Compound	Symmetry	System	expt.	Method	Remark	Theoretical band gap [eV]
monoclinic W2ZnCdO8	P2	-1.2% uniaxial strain along [100]	-	PBE0@PBE	-	5.38
tetragonal ZnPtY2	P4/mmm	-0.5% biaxial strain in the (001) plane	-	r²SCAN	-	0.00
trigonal AlGaAs2	P3m1	-	-	HSE06@PBE	-	1.56
tetragonal MnIr	P4/mmm	-1.5% uniaxial strain along [110]	-	LDA	-	0.00
zinc-blende ZnS	-	-	band gap 3.54 eV (β, 300 K)	HSE06@PBE	-	3.18
rhombohedral AlGaAsSb	R3m	-	-	HSE	-	1.23
trigonal Mo4CrTaN6	P3m1	-	-	LDA	-	0.00
monoclinic InSc4YN6	C2	-	-	GGA-PBE	-	0.76
trigonal Pt2SnS6	P-31m	+1% biaxial strain in the (0001) plane	-	PBE+D3(BJ)	doubtful	0.77
4H-SiC	P63mc	started as P63mc	band gap 3.26 eV (4H, 300 K)	revTPSS	-	2.09
SiO2	I41/amd	-	SiO2 (quartz, P3121): band gap 9.0 eV (approximate)	LDA	-	6.04
trigonal Fe2Si	P-3m1	-	-	GGA-PBEsol	-	0.00